perovskite-type SrTiO3 in which barium replaces 6 of the strontium atoms and zirconium replaces 6 of the titanium atoms in 8 formula units, one quasi-random cell, stress-free, space group Cm, pseudocubic axes a ≤ b ≤ c, single domain at 0 K and fixed strain by PBEsol (remark: not checked against measurements; the cell is polar, so this may be a frozen ferroelectric's response; omits the quantum motion that keeps real SrTiO3 non-polar) -> large-signal permittivity along b over ±1 MV/cm 84.4, polarization change ΔP along b under a field of 1 MV/cm applied in the stiffer sense 6.64 μC cm⁻², stored energy density at 1 MV/cm along the b axis for the stiffer field polarity 3.09 J/cm³, induced polarization along b at 1 MV/cm for the field polarity with the larger response 8.13 μC cm⁻², dielectric energy density at 1 MV/cm applied in the more easily polarised sense of the b axis 3.97 J/cm³
rutile TiO2/ZrO2 (101) superlattice, 3 and 1 cation planes in turn, stress-free, space group P21/c, the ideal rutile cell's axes, single domain at 0 K and fixed strain by r2SCAN+rVV10 with PBEsol's Born charges and ε∞ (remark: this method missed its lab check; the rutile cell can't hold a distortion that may lower it; undoped rutile TiO2 comes out much too soft) -> dielectric constant κ normal to the layers, averaged over the field range ±1 MV/cm 126, induced polarization perpendicular to the layers at E = 1 MV/cm 11.06 μC cm⁻², energy storage density (ESD) for a cross-plane field of 1 MV/cm 5.41 J/cm³
perovskite-type CaTiO3 in which neodymium replaces 4 of the calcium atoms and aluminum replaces 4 of the titanium atoms in 8 formula units, one quasi-random cell, stress-free, space group P1, pseudocubic axes a ≤ b ≤ c, single domain at 0 K and fixed strain by r2SCAN+rVV10 with PBEsol's Born charges and ε∞ (remark: this method missed its lab check; the perovskite cell's tilts and polarity may come from its cation order; the cell is polar, so this may be a frozen ferroelectric's response; r2SCAN+rVV10 overestimates undoped CaTiO3's permittivity) -> effective dielectric constant along the a axis over a ±1 MV/cm field range 40.4, dielectric polarisation induced along a by a 1 MV cm⁻¹ field in the lower-permittivity sense 3.47 μC cm⁻², ESD at 1 MV/cm along a (stiffer bias polarity) 1.71 J/cm³, P_ind at 1 MV/cm along the more polarizable of +a and −a 3.50 μC cm⁻², ESD at 1 MV/cm along a (softer bias polarity) 1.73 J/cm³
rutile TiO2/ZrO2 (101) superlattice, 1 and 3 cation planes in turn, stress-free, space group Pc, the ideal rutile cell's axes, single domain at 0 K and fixed strain by PBEsol (remark: the same calculation in r2SCAN+rVV10 missed its lab check; the cell is polar, so this may be a frozen ferroelectric's response; undoped rutile TiO2 comes out much too soft) -> dielectric constant κ normal to the layers, averaged over the field range ±1 MV/cm 45.6, ΔP(1 MV/cm) normal to the layers, stiffer sense 3.93 μC cm⁻², energy density stored by a 1 MV/cm field perpendicular to the layers, in the stiffer (less polarizable) sense 1.95 J/cm³, field-induced polarization under 1 MV/cm applied normal to the layers, in the softer field sense 3.97 μC cm⁻², stored energy density at 1 MV/cm applied perpendicular to the layers, softer field sense 1.98 J/cm³
rutile TiO2 codoped with 1 Sr_Ti and 2 Ta_Ti per 16 f.u., lowest arrangement found, stress-free, space group P1, the ideal rutile cell's axes a ≤ b, single domain at 0 K and fixed strain by r2SCAN+rVV10 with PBEsol's Born charges and ε∞ (remark: this method missed its lab check; the rutile cell can't hold a distortion that may lower it; the field probably drives it into or near another form; the cell is polar, so this may be a frozen ferroelectric's response; undoped rutile TiO2 comes out much too soft) -> dielectric constant along c between fields of ±1 MV/cm 281, field-induced polarisation along c at 1 MV/cm, stiffer sense 15.26 μC cm⁻², U_stored (1 MV/cm, E ∥ c, stiffer polarity) 7.52 J/cm³, P(1 MV/cm) − P(0) along c in the softer sense 34.24 μC cm⁻², dielectric energy storage density at 1 MV/cm along the more polarizable of the +c and −c directions 22.78 J/cm³
perovskite-phase SrZrO3 with 1 magnesium and 2 tantalum co-substituted for zirconium in every 8 formula units, lowest arrangement found, stress-free, space group P-1, pseudocubic axes a ≤ b ≤ c, single domain at 0 K and fixed strain by LDA (remark: not checked against measurements) -> large-signal permittivity along b over ±1 MV/cm 37.4, b-axis polarization induced by an electric field of 1 MV/cm 3.22 μC cm⁻², energy-storage density W at E = 1 MV/cm (E ∥ b) 1.61 J/cm³
anatase TiO2 with 1 Bi for Ti and 1 Ta for Ti in 16 formula units, lowest arrangement found, stress-free, space group P1, the ideal anatase cell's axes a ≤ b, single domain at 0 K and fixed strain by LDA (remark: the same calculation in r2SCAN+rVV10 missed its lab check; the cell is polar, so this may be a frozen ferroelectric's response) -> large-signal permittivity along b over ±1 MV/cm 70.5, polarization change ΔP along b under a field of 1 MV/cm applied in the stiffer sense 5.04 μC cm⁻², stored energy density at 1 MV/cm along the b axis for the stiffer field polarity 2.36 J/cm³, induced polarization along b at 1 MV/cm for the field polarity with the larger response 7.27 μC cm⁻², dielectric energy density at 1 MV/cm applied in the more easily polarised sense of the b axis 2.53 J/cm³
periodic (110) heterostructure of alternating BaTiO3 and BaSnO3 perovskite layers, 2 and 2 cation planes in turn, stress-free, space group Pma2, pseudocubic axes a ≤ b, single domain at 0 K and fixed strain by PBEsol (remark: the same calculation in r2SCAN+rVV10 missed its lab check; the cell is polar, so this may be a frozen ferroelectric's response) -> dielectric constant κ normal to the layers, averaged over the field range ±1 MV/cm 36.2, induced polarization perpendicular to the layers at E = 1 MV/cm 3.12 μC cm⁻², energy storage density (ESD) for a cross-plane field of 1 MV/cm 1.56 J/cm³
rutile TiO2 with 4 P for Ti and 1 Ti vacancy in 16 formula units, lowest arrangement found, stress-free, space group P1, the ideal rutile cell's axes a ≤ b, single domain at 0 K and fixed strain by LDA (remark: the same calculation in r2SCAN+rVV10 missed its lab check; the rutile cell can't hold a distortion that may lower it; the cell is polar, so this may be a frozen ferroelectric's response; undoped rutile TiO2 comes out much too soft) -> effective dielectric constant along the a axis over a ±1 MV/cm field range 29.1, dielectric polarisation induced along a by a 1 MV cm⁻¹ field in the lower-permittivity sense 2.47 μC cm⁻², ESD at 1 MV/cm along a (stiffer bias polarity) 1.23 J/cm³, P_ind at 1 MV/cm along the more polarizable of +a and −a 2.50 μC cm⁻², ESD at 1 MV/cm along a (softer bias polarity) 1.25 J/cm³
In/Ta co-substituted anatase TiO2 with 1 In and 1 Ta on the Ti sublattice per 16 f.u., lowest arrangement found, stress-free, space group Pmm2, the ideal anatase cell's axes a ≤ b, single domain at 0 K and fixed strain by LDA (remark: the same calculation in r2SCAN+rVV10 missed its lab check; functionals disagree on whether it's polar) -> large-signal permittivity along b over ±1 MV/cm 56.2, b-axis polarization induced by an electric field of 1 MV/cm 4.89 μC cm⁻², energy-storage density W at E = 1 MV/cm (E ∥ b) 2.42 J/cm³
Sr-site-substituted SrTiO3 in the perovskite structure (4 Ba per 8 f.u.), one quasi-random cell, (110) film at 0% biaxial strain, space group Cc, pseudocubic axes a ≤ b, single domain at 0 K and fixed strain by LDA (remark: the same calculation in r2SCAN+rVV10 missed its lab check; for one orientation of the dopants; seems to include a switch that may be irreversible; the cell is polar, so this may be a frozen ferroelectric's response; omits the quantum motion that keeps real SrTiO3 non-polar) -> through-thickness large-signal dielectric constant κ for a ±1 MV/cm field swing 293, out-of-plane induced polarization at 1 MV/cm (stiffer sense) 9.48 μC cm⁻², energy density ∫E dP on charging to 1 MV/cm in the stiffer of the two out-of-plane directions 4.08 J/cm³
Be-doped rock-salt SrO (4 Be replacing Sr in 16 formula units), one quasi-random cell, stress-free, space group P1, pseudocubic axes a ≤ b ≤ c, single domain at 0 K and fixed strain by PBEsol (remark: not checked against measurements) -> large-signal permittivity along b over ±1 MV/cm 13.8, polarization change ΔP along b under a field of 1 MV/cm applied in the stiffer sense 1.13 μC cm⁻², stored energy density at 1 MV/cm along the b axis for the stiffer field polarity 0.57 J/cm³, induced polarization along b at 1 MV/cm for the field polarity with the larger response 1.14 μC cm⁻², dielectric energy density at 1 MV/cm applied in the more easily polarised sense of the b axis 0.57 J/cm³
perovskite-phase BaZrO3 with 1 lanthanum and 1 lithium co-substituted for barium in every 8 formula units, lowest arrangement found, stress-free, space group Pm, pseudocubic axes a ≤ b ≤ c, single domain at 0 K and fixed strain by r2SCAN+rVV10 with PBEsol's Born charges and ε∞ (remark: not checked against measurements; the cell is polar, so this may be a frozen ferroelectric's response) -> dielectric constant along c between fields of ±1 MV/cm 78.8, field-induced polarisation along c at 1 MV/cm, stiffer sense 6.19 μC cm⁻², U_stored (1 MV/cm, E ∥ c, stiffer polarity) 3.04 J/cm³, P(1 MV/cm) − P(0) along c in the softer sense 7.60 μC cm⁻², dielectric energy storage density at 1 MV/cm along the more polarizable of the +c and −c directions 3.95 J/cm³
perovskite GdScO3, (111) film at -2% biaxial strain, space group P21/c, pseudocubic axes a ≤ b ≤ c, single domain at 0 K and fixed strain by LDA (remark: not checked against measurements) -> through-thickness large-signal dielectric constant κ for a ±1 MV/cm field swing 23.8, induced polarization along the film normal at E = 1 MV/cm 2.02 μC cm⁻², capacitive energy density at 1 MV/cm (E ⊥ film plane) 1.01 J/cm³
perovskite CaTiO3 with 1 La for Ca and 1 Na for Ca in 8 formula units, lowest arrangement found, stress-free, space group Pm, pseudocubic axes a ≤ b ≤ c, single domain at 0 K and fixed strain by r2SCAN+rVV10 with PBEsol's Born charges and ε∞ (remark: this method missed its lab check; the perovskite cell's tilts and polarity may come from its cation order; the cell is polar, so this may be a frozen ferroelectric's response; r2SCAN+rVV10 overestimates undoped CaTiO3's permittivity) -> effective dielectric constant along the a axis over a ±1 MV/cm field range 160, ΔP_a at E = 1 MV/cm 14.12 μC cm⁻², energy storage density (ESD) for a field of 1 MV/cm parallel to a 5.44 J/cm³
Zn/Sb co-substituted anatase TiO2 with 4 Zn and 8 Sb on the Ti sublattice per 12 f.u., lowest arrangement found, stress-free, space group Cm, the ideal anatase cell's axes a ≤ b, single domain at 0 K and fixed strain by LDA (remark: the same calculation in r2SCAN+rVV10 missed its lab check; the gap is narrow, which makes responses unsure) -> large-signal permittivity along b over ±1 MV/cm 11.5, b-axis polarization induced by an electric field of 1 MV/cm 0.93 μC cm⁻², energy-storage density W at E = 1 MV/cm (E ∥ b) 0.46 J/cm³
perovskite SrZrO3 with 1 Zn for Zr and 2 Nb for Zr in 8 formula units, lowest arrangement found, stress-free, space group P-1, pseudocubic axes a ≤ b ≤ c, single domain at 0 K and fixed strain by PBEsol (remark: not checked against measurements) -> large-signal permittivity along b over ±1 MV/cm 51.0, b-axis polarization induced by an electric field of 1 MV/cm 4.43 μC cm⁻², energy-storage density W at E = 1 MV/cm (E ∥ b) 2.20 J/cm³
a (111) superlattice of perovskite SrTiO3 and BaZrO3, 2 and 2 cation planes in turn, stress-free, space group P1, pseudocubic axes a ≤ b ≤ c, single domain at 0 K and fixed strain by LDA (remark: the same calculation in r2SCAN+rVV10 missed its lab check; functionals disagree on how polar it is; the cell is polar, so this may be a frozen ferroelectric's response; omits the quantum motion that keeps real SrTiO3 non-polar) -> dielectric constant κ normal to the layers, averaged over the field range ±1 MV/cm 96.6, ΔP(1 MV/cm) normal to the layers, stiffer sense 8.39 μC cm⁻², energy density stored by a 1 MV/cm field perpendicular to the layers, in the stiffer (less polarizable) sense 4.19 J/cm³, field-induced polarization under 1 MV/cm applied normal to the layers, in the softer field sense 8.54 μC cm⁻², stored energy density at 1 MV/cm applied perpendicular to the layers, softer field sense 4.27 J/cm³
anatase cell of 16 TiO2 units in which zinc replaces 1 of the titanium atoms and fluorine replaces 2 of the oxygen atoms, lowest arrangement found, stress-free, space group P-4m2, the ideal anatase cell's axes a ≤ b, single domain at 0 K and fixed strain by PBEsol (remark: the same calculation in r2SCAN+rVV10 missed its lab check) -> large-signal permittivity along b over ±1 MV/cm 58.1, b-axis polarization induced by an electric field of 1 MV/cm 5.05 μC cm⁻², energy-storage density W at E = 1 MV/cm (E ∥ b) 2.51 J/cm³
anatase cell of 16 TiO2 units with 4 of its Ti sites occupied by Sb and 1 left vacant, lowest arrangement found, stress-free, space group P1, the ideal anatase cell's axes a ≤ b, single domain at 0 K and fixed strain by PBEsol (remark: the same calculation in r2SCAN+rVV10 missed its lab check) -> large-signal permittivity along b over ±1 MV/cm 41.1, polarization change ΔP along b under a field of 1 MV/cm applied in the stiffer sense 3.48 μC cm⁻², stored energy density at 1 MV/cm along the b axis for the stiffer field polarity 1.71 J/cm³, induced polarization along b at 1 MV/cm for the field polarity with the larger response 3.62 μC cm⁻², dielectric energy density at 1 MV/cm applied in the more easily polarised sense of the b axis 1.80 J/cm³
anatase cell of 16 TiO2 units in which boron replaces 1 of the titanium atoms and fluorine replaces 1 of the oxygen atoms, lowest arrangement found, stress-free, space group P1, the ideal anatase cell's axes a ≤ b, single domain at 0 K and fixed strain by r2SCAN+rVV10 with PBEsol's Born charges and ε∞ (remark: this method missed its lab check; the cell is polar, so this may be a frozen ferroelectric's response) -> effective dielectric constant along the a axis over a ±1 MV/cm field range 53.6, dielectric polarisation induced along a by a 1 MV cm⁻¹ field in the lower-permittivity sense 4.58 μC cm⁻², ESD at 1 MV/cm along a (stiffer bias polarity) 2.27 J/cm³, P_ind at 1 MV/cm along the more polarizable of +a and −a 4.73 μC cm⁻², ESD at 1 MV/cm along a (softer bias polarity) 2.35 J/cm³
perovskite-type BaTiO3 in which strontium replaces 4 of the barium atoms and hafnium replaces 4 of the titanium atoms in 8 formula units, one quasi-random cell, stress-free, space group P1, pseudocubic axes a ≤ b ≤ c, single domain at 0 K and fixed strain by r2SCAN+rVV10 with PBEsol's Born charges and ε∞ (remark: this method missed its lab check; the cell is polar, so this may be a frozen ferroelectric's response) -> large-signal permittivity along b over ±1 MV/cm 55.3, polarization change ΔP along b under a field of 1 MV/cm applied in the stiffer sense 4.67 μC cm⁻², stored energy density at 1 MV/cm along the b axis for the stiffer field polarity 2.30 J/cm³, induced polarization along b at 1 MV/cm for the field polarity with the larger response 4.94 μC cm⁻², dielectric energy density at 1 MV/cm applied in the more easily polarised sense of the b axis 2.47 J/cm³
perovskite polymorph of LaLuO3, (110) film at 0% biaxial strain, space group P-1, pseudocubic axes a ≤ b, single domain at 0 K and fixed strain by r2SCAN+rVV10 with PBEsol's Born charges and ε∞ (remark: not checked against measurements) -> through-thickness large-signal dielectric constant κ for a ±1 MV/cm field swing 31.0, induced polarization along the film normal at E = 1 MV/cm 2.66 μC cm⁻², capacitive energy density at 1 MV/cm (E ⊥ film plane) 1.33 J/cm³
perovskite-type CaTiO3 in which sodium replaces 4 of the calcium atoms and niobium replaces 4 of the titanium atoms in 8 formula units, one quasi-random cell, stress-free, space group P1, pseudocubic axes a ≤ b ≤ c, single domain at 0 K and fixed strain by LDA (remark: the same calculation in r2SCAN+rVV10 missed its lab check; the perovskite cell's tilts and polarity may come from its cation order; the cell is polar, so this may be a frozen ferroelectric's response; r2SCAN+rVV10 overestimates undoped CaTiO3's permittivity) -> effective dielectric constant along the a axis over a ±1 MV/cm field range 146, dielectric polarisation induced along a by a 1 MV cm⁻¹ field in the lower-permittivity sense 10.77 μC cm⁻², ESD at 1 MV/cm along a (stiffer bias polarity) 4.94 J/cm³, P_ind at 1 MV/cm along the more polarizable of +a and −a 14.94 μC cm⁻², ESD at 1 MV/cm along a (softer bias polarity) 7.09 J/cm³
Er/Ta co-substituted anatase TiO2 with 1 Er and 1 Ta on the Ti sublattice per 16 f.u., lowest arrangement found, stress-free, space group P1, the ideal anatase cell's axes a ≤ b, single domain at 0 K and fixed strain by PBEsol (remark: the same calculation in r2SCAN+rVV10 missed its lab check; the cell is polar, so this may be a frozen ferroelectric's response) -> large-signal permittivity along b over ±1 MV/cm 69.1, polarization change ΔP along b under a field of 1 MV/cm applied in the stiffer sense 5.98 μC cm⁻², stored energy density at 1 MV/cm along the b axis for the stiffer field polarity 2.94 J/cm³, induced polarization along b at 1 MV/cm for the field polarity with the larger response 6.07 μC cm⁻², dielectric energy density at 1 MV/cm applied in the more easily polarised sense of the b axis 2.99 J/cm³
perovskite (SrZrO3)_8 cell with Bi occupying 2 of the Sr positions and 1 more left vacant, lowest arrangement found, stress-free, space group Pm, pseudocubic axes a ≤ b ≤ c, single domain at 0 K and fixed strain by LDA (remark: not checked against measurements; the cell is polar, so this may be a frozen ferroelectric's response) -> effective dielectric constant along the a axis over a ±1 MV/cm field range 46.1, ΔP_a at E = 1 MV/cm 3.99 μC cm⁻², energy storage density (ESD) for a field of 1 MV/cm parallel to a 1.99 J/cm³
perovskite-type SrTiO3 in which barium replaces 4 of the strontium atoms and zirconium replaces 4 of the titanium atoms in 8 formula units, one quasi-random cell, stress-free, space group P1, pseudocubic axes a ≤ b ≤ c, single domain at 0 K and fixed strain by r2SCAN+rVV10 with PBEsol's Born charges and ε∞ (remark: this method missed its lab check; the cell is polar, so this may be a frozen ferroelectric's response; omits the quantum motion that keeps real SrTiO3 non-polar) -> effective dielectric constant along the a axis over a ±1 MV/cm field range 63.3, dielectric polarisation induced along a by a 1 MV cm⁻¹ field in the lower-permittivity sense 5.09 μC cm⁻², ESD at 1 MV/cm along a (stiffer bias polarity) 2.47 J/cm³, P_ind at 1 MV/cm along the more polarizable of +a and −a 5.95 μC cm⁻², ESD at 1 MV/cm along a (softer bias polarity) 3.06 J/cm³
TiO2:Ga,Li (rutile, 1 Ga_Ti + 1 Li_i in 16 f.u.), lowest arrangement found, stress-free, space group Cm, the ideal rutile cell's axes a ≤ b, single domain at 0 K and fixed strain by r2SCAN+rVV10 with PBEsol's Born charges and ε∞ (remark: this method missed its lab check; the rutile cell can't hold a distortion that may lower it; undoped rutile TiO2 comes out much too soft) -> dielectric constant along c between fields of ±1 MV/cm 137, field-induced polarization at 1 MV/cm along the c axis 12.05 μC cm⁻², volumetric capacitive energy density at 1 MV cm⁻¹ along c 5.97 J/cm³
perovskite BaZrO3 with 1 Al for Zr and 1 interstitial H in 8 formula units, lowest arrangement found, stress-free, space group Pm, pseudocubic axes a ≤ b ≤ c, single domain at 0 K and fixed strain by r2SCAN+rVV10 with PBEsol's Born charges and ε∞ (remark: not checked against measurements; functionals disagree on whether it's polar; its symmetry isn't settled) -> dielectric constant along c between fields of ±1 MV/cm 42.9, field-induced polarisation along c at 1 MV/cm, stiffer sense 3.67 μC cm⁻², U_stored (1 MV/cm, E ∥ c, stiffer polarity) 1.83 J/cm³, P(1 MV/cm) − P(0) along c in the softer sense 3.75 μC cm⁻², dielectric energy storage density at 1 MV/cm along the more polarizable of the +c and −c directions 1.87 J/cm³
La-doped anatase TiO2 with 1 La on the Ti sublattice and 1 Li at interstitial sites per 16 f.u., lowest arrangement found, stress-free, space group P1, the ideal anatase cell's axes a ≤ b, single domain at 0 K and fixed strain by LDA (remark: the same calculation in r2SCAN+rVV10 missed its lab check; the cell is polar, so this may be a frozen ferroelectric's response) -> large-signal permittivity along b over ±1 MV/cm 48.1, polarization change ΔP along b under a field of 1 MV/cm applied in the stiffer sense 4.11 μC cm⁻², stored energy density at 1 MV/cm along the b axis for the stiffer field polarity 2.04 J/cm³, induced polarization along b at 1 MV/cm for the field polarity with the larger response 4.22 μC cm⁻², dielectric energy density at 1 MV/cm applied in the more easily polarised sense of the b axis 2.13 J/cm³
rock-salt MgO with 2 Al in place of Mg and 1 vacant Mg site in a 16 f.u. cell, lowest arrangement found, stress-free, space group I4/mmm, pseudocubic axes a ≤ b ≤ c, single domain at 0 K and fixed strain by LDA (remark: not checked against measurements; r2SCAN+rVV10 misses the rise in permittivity seen in real (Be,Mg)O films) -> effective dielectric constant along the a axis over a ±1 MV/cm field range 17.7, ΔP_a at E = 1 MV/cm 1.48 μC cm⁻², energy storage density (ESD) for a field of 1 MV/cm parallel to a 0.73 J/cm³
periodic (111) heterostructure of alternating BaTiO3 and CaTiO3 perovskite layers, 1 and 1 cation planes in turn, stress-free, space group R3, pseudocubic axes a ≤ b ≤ c, single domain at 0 K and fixed strain by PBEsol (remark: the same calculation in r2SCAN+rVV10 missed its lab check; the cell is polar, so this may be a frozen ferroelectric's response) -> dielectric constant κ normal to the layers, averaged over the field range ±1 MV/cm 60.8, ΔP(1 MV/cm) normal to the layers, stiffer sense 5.13 μC cm⁻², energy density stored by a 1 MV/cm field perpendicular to the layers, in the stiffer (less polarizable) sense 2.56 J/cm³, field-induced polarization under 1 MV/cm applied normal to the layers, in the softer field sense 5.45 μC cm⁻², stored energy density at 1 MV/cm applied perpendicular to the layers, softer field sense 2.77 J/cm³